zinc blende cadmium telluride, +4.5% shear strain between [001] and [110] by DFT (PBEsol) => lowest optical phonon at the zone centre (negative if imaginary) 139.6 cm⁻¹